## Rb2AuP (Cmcm)
r²SCAN+rVV10 results
net magnetic moment: 0.0 μB/atom

## HgZn3CrCl8 (C2)
r²SCAN+U results
net magnetic moment: 0.0 μB/atom

## tetragonal Rb2Te2 (I4/mmm, tetragonal)
r²SCAN+rVV10 results
net magnetic moment: 0.0 μB/atom

## Ag2HfCl4F2 (Fmmm)
r²SCAN results
net magnetic moment: 0.0 μB/atom

## tetragonal AuKI3 (I4/mmm, tetragonal)
r²SCAN+rVV10 results
net magnetic moment: 0.0 μB/atom

## hexagonal SnAgSc (P6_3mc, hexagonal)
r²SCAN results
net magnetic moment: 0.0 μB/atom

## trigonal CsScSe2O8 (P-3, trigonal)
HSE06 results
net magnetic moment: 0.0 μB/atom

## hexagonal RhLaTe (P6_3/mmc, hexagonal)
r²SCAN results
net magnetic moment: 0.0 μB/atom

## tetragonal Th2OCl (P4/nmm, tetragonal)
r²SCAN+rVV10 results
net magnetic moment: 0.0 μB/atom

## tetragonal TlPt6Ge (I-42m, tetragonal)
r²SCAN results
net magnetic moment: 0.0 μB/atom

## rhombohedral HoRbO2 (R-3m, rhombohedral)
r²SCAN results
remark: 4f moments left out
net magnetic moment: 0.0 μB/atom

## tetragonal Ta2Pb2Ba3O12 (P4/mmm, tetragonal)
r²SCAN results
net magnetic moment: 0.0 μB/atom

## NaBa4B3N6 (Im-3m)
r²SCAN results
net magnetic moment: 0.0 μB/atom

## tetragonal CoNpB4 (I4/mmm, tetragonal)
r²SCAN results
remark: the magnetic order is undecided
net magnetic moment: 0.6 μB/atom

## TiTaB4 (P6/mmm)
r²SCAN results
net magnetic moment: 0.0 μB/atom

## rhombohedral CuC4N3 (R-3c, rhombohedral)
r²SCAN+rVV10 results
net magnetic moment: 0.0 μB/atom

## TlNiCl3 (Pnma)
r²SCAN+U+rVV10 results
net magnetic moment: 0.0 μB/atom

## tetragonal FeLaSi (P4/nmm, tetragonal)
r²SCAN+rVV10 results
net magnetic moment: 0.0 μB/atom

## tetragonal ordered CaGe0.5Si0.5N2 (I-4, tetragonal)
HSE06 results
net magnetic moment: 0.0 μB/atom

## orthorhombic RuAgLa2O6 (Pnnm, orthorhombic)
r²SCAN results
net magnetic moment: 0.0 μB/atom

## orthorhombic AlPO4 (Fddd, orthorhombic)
r²SCAN results
net magnetic moment: 0.0 μB/atom

## monoclinic ThLa3O5N (Pm, monoclinic)
r²SCAN results
net magnetic moment: 0.0 μB/atom

## trigonal ZnLu2SrO5 (P3m1, trigonal)
HSEsol results
net magnetic moment: 0.0 μB/atom

## Ba4Co2Sc2O11 (Cm)
r²SCAN+U results
net magnetic moment: 0.0 μB/atom

## monoclinic Al5Fe4Nb (C2/m, monoclinic)
r²SCAN results
net magnetic moment: 0.0 μB/atom

## CeCo4B4 (P42/nmc)
PBE results
net magnetic moment: 0.0 μB/atom

## monoclinic Li2WO4·H2O (P2_1, monoclinic)
r²SCAN+rVV10 results
net magnetic moment: 0.0 μB/atom

## tetragonal Bi4AgMn4Na3 (I4mm, tetragonal)
r²SCAN+rVV10 results
net magnetic moment: 0.0 μB/atom

## LuCo2B2 (I4/mmm)
r²SCAN results
net magnetic moment: 0.0 μB/atom

## orthorhombic FeO2 (Pbca, orthorhombic)
r²SCAN results
net magnetic moment: 0.0 μB/atom

## Hf2N2S (P-3m1)
HSE06 results
net magnetic moment: 0.0 μB/atom

## Li3PtH6 (R-3c)
r²SCAN results
net magnetic moment: 0.0 μB/atom